| Crystal | System | Functional | Remark | Result |
|---|---|---|---|---|
| clean α-Al2O3(1-102) | surface Al atom (bonded to 5 O, and to Br of the adsorbate; 0.1 Å below the adsorbate-free surface's top heavy atom) beside reacted HBr (split into Br (on Al) and H (on O)), coverage 0.82 per nm² | r2SCAN ΔSCF on r2SCAN+rVV10 geometries | its lab check passed, but had no case like this; its calibration, in a metal, may not carry over; other products may be lower | EB(Al 2p3/2) (adsorbate-free surface E_vac = 0, calibrated to one experimental line) 79.21 eV |
| clean Al(111) surface | surface Al atom (bonded to 9 Al, and to F of the adsorbate; 0.2 Å above the adsorbate-free surface's top heavy atom) beside intact adsorbed WF6, coverage 0.91 per nm² | PBEsol ΔSCF on r2SCAN+rVV10 geometries | its lab check passed, but had no case like this; partly dissociated, with a bond stretched by over 18%; at best metastable, as a reacted form is lower | Al 2p3/2 binding energy (referenced to the Fermi level, calibrated to one measured line) 73.17 eV; Al 2p3/2 binding energy shift relative to the substrate peak 0.53 eV |